Simulation summary

1. hP12-WB2 in P63/mmc: hybrid DFT (HSE06) elastic modulus C33 770 GPa, elastic modulus C44 254 GPa, elastic modulus C66 247 GPa